Simulation summary

We ran a collision-limit estimate on ωB97M(2)//PBE0-D3(BJ) on the gas-phase reaction AlH3(OH2) → AlH3 + H2O (remark: not checked against measurements) and found that its maximum possible log10 k∞ at 200 °C, k∞ in s⁻¹ is 7.7, its maximum possible log10 k∞ at 300 °C, k∞ in s⁻¹ is 9.1 and its maximum possible log10 k∞ at 400 °C, k∞ in s⁻¹ is 10.1.
When palladium incorporated on the carbon sublattice in 4H-SiC (lattice site of multiplicity 2 and Wyckoff letter b, bonded to 4 Si, bond lengths averaging 1.88 Å) is calculated with hybrid DFT (HSE06) (remark: less sure for a partly filled d or f shell; the host's gap may be too narrow), the ε(+/2+) − Ev is 1.66 eV, the Ec − ε(+/2+) is 1.47 eV, the ε(0/+) − Ev is 2.13 eV and the Ec − ε(0/+) is 1.01 eV.